crystal  case  theory  remark  initial-state contribution to the O 1s binding energy shift from the average over O atoms in the defect-free film [eV]  initial-state contribution to the O 1s binding energy shift, referenced to the same atom with no defect present [eV]
low-density a-InGaZnO4 model with ρ = 5.53 g·cm⁻³  O atom (bonded to 3 In and 1 Zn; 3.58 Å from the defect) at an O vacancy (charge +2; the missing O was bonded to 2 In and 1 Zn; nearest metals Zn at 2.8 Å, In at 2.9 Å, Zn at 3.2 Å, In at 3.3 Å and Ga at 3.6 Å)  r2SCAN  not checked against measurements; a learned potential made the glass; without the cell's charged background, about 0.2 eV higher per unit of positive charge; with the core hole its sign may differ  0.51  0.11
non-crystalline In–Ga–Zn oxide with [In]:[Ga]:[Zn] = 4:2:3  O atom (bonded to 3 In and 1 Zn; 2.67 Å from the defect) at interstitial H (charge -1; as H on metal; nearest metals In at 1.7 Å, In at 2.1 Å, Zn at 2.9 Å, Ga at 3.0 Å and In at 3.1 Å)  r2SCAN  not checked against measurements; a learned potential made the glass; usually not the lowest form at this charge; without the cell's charged background, about 0.2 eV higher per unit of positive charge; with the core hole its sign may differ  -0.37  -0.04